Simulation summary

| formula | symmetry | case | theory | binding energy of one added H atom [eV] | volume that one added H atom takes up [Å³] | change of the cell's net moment with one H atom added [μB] |
|---|---|---|---|---|---|---|
| Tc2Al2GeSi | P4mm | interstitial H | r2SCAN | -1.10 | 3.3 | 0.00 |